DFT results

We ran mBEEF on Fe3Co2NiGe3 (Amm2) (remark: doubtful: it includes the strain energy of another functional's geometry) and found that its enthalpy of formation is -0.17 eV/atom.
We ran HSEsol on the Mg2Rh3In (010) surface (Cmmm) (13.2 Å thick film) and found that its calculated band gap Eg is 0.00 eV.
We ran DFT (r2SCAN) on the (010) surface of Mg2CdO3 (Cc) (5.0 Å film) and found that its specific surface energy is 1.27 J/m^2.
We ran DFT (r2SCAN) on the (001) surface of rock-salt GaP (Fm-3m) (5.1 Å film) and found that its average nearest-neighbor distance is 2.435 angstrom, its separation of the film's two opposite outermost atomic planes is 2.869 angstrom and its minimum atomic pair distance r_min is 2.435 angstrom.
When Cd2HgTe3 (Cc) is calculated with N12-SX, the calculated band gap Eg is 0.90 eV.
When ordered SrPbSTe0.75Se0.25 (R3m) is calculated with DFT (PBEsol), the electron band mass is 0.21 mₑ.
We ran rMS-RPBEl on the Mg5Bi (10-10) surface (P-62m) (4.8 Å thick film) (remark: doubtful: it includes the strain energy of another functional's geometry) and found that its specific surface energy is 0.71 J/m^2.
When MgVPd14 (P4/mmm) is calculated with DFT (PBEsol), the lattice parameter a is 5.473 angstrom and the c is 7.731 angstrom.